Simulation summary

With PET-OMAD-S (machine-learned potential), we obtain for tetragonal ordered Sn0.5Ge0.5O2 (No. 119) (-1.2% uniaxial strain along [001]) a lowest optical phonon at the zone centre (negative if imaginary) of 140.0 cm⁻¹. Calculations on monoclinic ordered Sn0.5Ge0.5Si2N4 (No. 6) with GFN1-xTB (tight binding) yield a lowest optical phonon at the zone centre (negative if imaginary) of 90.66 cm⁻¹. Calculations on antiperovskite CdCNi3 (Pm-3m) with DFT-PBE yield a lowest optical phonon at the zone centre (negative if imaginary) of 125.0 cm⁻¹. Calculations on NaBiS2 (R-3m) with DFT-PBE yield a lowest optical phonon at the zone centre (negative if imaginary) of 91.53 cm⁻¹. Calculations on cubic Al2CoCu (No. 225) (on the lattice of IrCoAl2) with DFT-r2SCAN (remark: doubtful) yield a lowest optical phonon at the zone centre (negative if imaginary) of 158.7 cm⁻¹. With DFT-r2SCAN, we obtain for fluorite MgF2 (No. 225) a lowest optical phonon at the zone centre (negative if imaginary) of 270.6 cm⁻¹. With PET-MAD-S 1.6 (machine-learned potential), we obtain for orthorhombic ordered CsCl0.25Br0.75 (No. 65) a lowest optical phonon at the zone centre (negative if imaginary) of 37.75 cm⁻¹. Calculations on orthorhombic ordered TiNI0.5Br0.5 (No. 25) with PBE+D3(BJ) yield a lowest optical phonon at the zone centre (negative if imaginary) of 48.23 cm⁻¹.